DFT results

| compound | symmetry | system | theory | remark | result |
|---|---|---|---|---|---|
| rutile SnO2 | - | niobium dopant on a tin site (Nb_Sn) | hybrid DFT (HSE06) | shallow levels aren't counted | only stable charge state 1 e |
| tetragonal SiSe2 | No. 140 | boron dopant on a silicon site (B_Si), in the growth regime where the defect forms most readily | r2SCAN+rVV10 with HSE06 band edges | - | formation energy (E_F = E_g/2) 0.74 eV |
| MgGeN2 | Cm | Ge vacancy, site 2a at 0.75 0 0.27, in equilibrium with the phases into which the crystal would decompose | r2SCAN with HSE06 band edges | further charges may be stable | defect formation energy at the valence band maximum (q = -4) 15.88 eV |
| (1 0 1)-oriented tetragonal Zn2SiO4 surface | No. 121 | outermost layer O, subsurface Zn, from the bulk band edges | hybrid DFT (HSE06) | - | ionisation energy 8.34 eV |